Calculated properties

Task: estimate the HSE06 result for the (1 0 0) tetragonal Au5Ag4 surface (I4/mmm) (film thickness 8.6 Å) (remark: doubtful: it includes the strain energy of another functional's geometry).
Answer: E_surf 1.04 J m-2

Task: estimate the r2SCAN result for the (100) surface of LaNiCuSi2 (I-4m2) (8.2 Å film).
Answer: E_surf 1.56 J m-2

Q: What does PET-OMAD-S (machine-learned potential) give for the (0 0 1) orthorhombic YPt4Ge surface (Pmma) (film thickness 20.5 Å)?
A: The E_surf is 0.86 J m-2.

Task: estimate the HSE06 result for the (1 0 0) tetragonal CaPt2GeSi surface (P4/nmm) (film thickness 8.5 Å) (remark: doubtful: it includes the strain energy of another functional's geometry).
Answer: E_surf 0.98 J m-2

Q: What does r2SCAN give for the (0 1 0) monoclinic Na5Cl4Br surface (C2/m) (film thickness 8.0 Å)?
A: The E_surf is 0.37 J m-2.

Q: What does r2SCAN+SOC give for the (10-10) surface of Sc6WSb2 (P-62m) (6.5 Å film) (remark: doubtful: it includes the strain energy of another functional's geometry)?
A: The E_surf is 1.02 J m-2.

Q: What does HSE06 give for the (0 1 0) orthorhombic CdHg2Zn2Se5 surface (Imm2) (film thickness 4.2 Å)?
A: The E_surf is 0.19 J m-2.

Task: estimate the r2SCAN result for the (0 1 0) monoclinic TaSiC2 surface (Cm) (film thickness 8.1 Å).
Answer: E_surf 2.05 J m-2

Q: What does vdW-DF2 give for the (1 1 0) cubic Ba2As surface (Fm-3m) (film thickness 13.6 Å) (remark: doubtful: it includes the strain energy of another functional's geometry)?
A: The E_surf is 0.38 J m-2.

Q: What does vdW-DF3-opt1 give for the (10-10) hexagonal ScTiIr surface (P-62m) (film thickness 3.8 Å) (remark: doubtful: it includes the strain energy of another functional's geometry)?
A: The E_surf is 2.14 J m-2.

Q: What does HSE06 give for the (100) surface of GaAl4N5 (I-4) (3.5 Å film)?
A: The E_surf is 3.67 J m-2.

Task: estimate the rMS-RPBEl result for the (001) surface of WP4 (C2/c) (8.1 Å film) (remark: doubtful: it includes the strain energy of another functional's geometry).
Answer: E_surf 0.99 J m-2